First-principles data

According to DFT (PBEsol), the band of the antisymmetric C-H stretch of CH3 bonded to N (4 modes per cell) at the reacting site after the step SiMe3(NMe2) → SiMe3* + NMe2* on bare AlN(10-10) (0.9 nm² cell) (remark: not checked against measurements; the product may have lower forms) has an infrared intensity (per cell, field normal to the surface) of 74 km/mol.